Computed values

formula	case	theory	remark	¹⁷O NMR quadrupolar coupling parameter C_Q [MHz]
InGaZnO4 (amorphous, quench rate = 270 K/ps)	O atom (bonded to 1 In, 1 Ga and 1 Zn; 2.72 Å from the defect) at interstitial H (charge -1; as a hydroxyl; nearest metals Zn at 2.3 Å, In at 2.5 Å, In at 2.6 Å, In at 2.7 Å and In at 2.9 Å)	LAK on r2SCAN geometries	such values missed their lab check; a learned potential made the glass; metals trap two of the electrons, and in HSE06 such forms are almost never as stable as charge +1	3.95